Calculated properties

| Crystal | Case | Method | Remark | Nuclear quadrupole coupling constant C_Q of ¹⁷O [MHz] |
|---|---|---|---|---|
| a-InGaZnO4 at a low density of 4.75 g/cm³ | O atom (bonded to 1 Ga and 2 Zn at 1.83 to 1.92 Å), melt-quench model no. 2, without defects | HSE06 on r²SCAN geometries | such values missed their lab check; a learned potential made the glass | 5.10 |